Calculations on the reaction Ru(MeCp)2* + O* → Ru(cyclo[C(CH2)CHCHCHCH])(MeCp)* + OH* on Ru(0001) with rev-vdW-DF2 yield a stretched C-H bond length in the TS geometry (bond breaking) of 1.40 Å, a H–O distance in the transition state, forming bond of 1.38 Å, a magnitude of the TS imaginary frequency with the slab atoms held fixed of 1406 1/cm, a net QTAIM charge on the adsorbate in the transition state of -0.73 e and a zero-point energy correction to the forward activation energy of -0.15 eV.

With rev-vdW-DF2, we obtain for the reaction Mo(N(CH3)2)4* + O* → Mo(CH3NCH2)(N(CH3)2)3* + OH* on Mo(110) a stretched C-H bond length in the TS geometry (bond breaking) of 1.48 Å, a H–O distance in the transition state, forming bond of 1.24 Å, a magnitude of the TS imaginary frequency with the slab atoms held fixed of 1382 1/cm, a net QTAIM charge on the adsorbate in the transition state of -1.98 e and a zero-point energy correction to the forward activation energy of -0.19 eV.

Calculations on the surface reaction CH2CHC(O)CHCHC* + O* ⟶ CH2CHC(O)CHCC* + OH* on the Rh(211) slab with rev-vdW-DF2 yield a stretched C-H bond length in the TS geometry (bond breaking) of 1.43 Å, a H–O distance in the transition state, forming bond of 1.24 Å, a magnitude of the TS imaginary frequency with the slab atoms held fixed of 1645 1/cm, a net QTAIM charge on the adsorbate in the transition state of -1.45 e and a zero-point energy correction to the forward activation energy of -0.18 eV.

Calculations on formation of cyclo[CCH(O)CHCHCHCH]* and H* from cyclo[CCH(O)CHCH2CHCH]* on the Ir(211) facet with rev-vdW-DF2 yield a stretched C-H bond length in the TS geometry (bond breaking) of 1.60 Å, a magnitude of the TS imaginary frequency with the slab atoms held fixed of 980 1/cm, a net QTAIM charge on the adsorbate in the transition state of -0.72 e and a zero-point energy correction to the forward activation energy of -0.16 eV.

Calculations on the H-transfer step from adsorbed CCCHCHCHCHCHO to the Cu(111) surface, CCCHCHCHCHCHO* → CCCHCHCHCHCO* + H* with rev-vdW-DF2 yield a stretched C-H bond length in the TS geometry (bond breaking) of 1.80 Å, a magnitude of the TS imaginary frequency with the slab atoms held fixed of 540 1/cm, a net QTAIM charge on the adsorbate in the transition state of -0.99 e and a zero-point energy correction to the forward activation energy of -0.21 eV.